Calculated properties

NaLiTi$_2$O$_4$ (C2/m)
functional: PET-OMat-S (machine-learned potential)
volume per atom: 10.1 Å³/atom

ZrSn$_3$Se$_3$S$_5$ (P1)
functional: PBE+D3(BJ)
volume per atom: 23.5 Å³/atom